First-principles data

vacancy-compensated Hf-doped zinc-blende Al0.75Sc0.25N (Hf on 12.5% and vacancies on 4.17% of cation sites), stress-free, one quasi-random Al28Sc12Hf6N48 cell
functional: r²SCAN+rVV10
N effective coordination number: 3.7
average bond length l_av of N: 1.958 Å

(Mg, Ti) co-doped layered hexagonal AlN with 16.7% Mg and 16.7% Ti on the cation sites, layers held flat, stress-free, one quasi-random Al32Mg8Ti8N48 cell
functional: r²SCAN+rVV10
N effective coordination number: 4.6
average bond length l_av of N: 1.977 Å

wurtzite GaN co-doped with Mg (37.5% of cation sites) and W (12.5% of cation sites), stress-free, one quasi-random Ga24Mg18W6N48 cell
functional: r²SCAN+rVV10
N effective coordination number: 3.6
average bond length l_av of N: 1.962 Å

wurtzite-structure Al0.67Sc0.33N with 8.33% of its cation sites occupied by B, (0001) film at +3% biaxial strain, one quasi-random Al28Sc16B4N48 cell
functional: r²SCAN+rVV10
N effective coordination number: 3.2
average bond length l_av of N: 1.867 Å

wurtzite-structure Al0.75Sc0.25N with 16.7% of its cation sites occupied by Ga, (0001) film at +1% biaxial strain, one quasi-random Al28Sc12Ga8N48 cell
functional: r²SCAN+rVV10
N effective coordination number: 3.8
average bond length l_av of N: 1.947 Å

zinc blende AlN with Mg on 16.7% of the cation sites and Zr on 16.7% of the cation sites, stress-free, one quasi-random Al32Mg8Zr8N48 cell
functional: r²SCAN+rVV10
N effective coordination number: 3.8
average bond length l_av of N: 1.946 Å

layered hexagonal (held flat) GaN with Ca on 16.7% of the cation sites and Hf on 16.7% of the cation sites, stress-free, one quasi-random Ga32Ca8Hf8N48 cell
functional: r²SCAN+rVV10
N effective coordination number: 3.8
average bond length l_av of N: 2.038 Å

wurtzite GaN co-doped with Mg (16.7% of cation sites) and Ti (16.7% of cation sites), (0001) film at 0% biaxial strain, one quasi-random Ga32Mg8Ti8N48 cell
functional: r²SCAN+rVV10
N effective coordination number: 3.9
average bond length l_av of N: 1.957 Å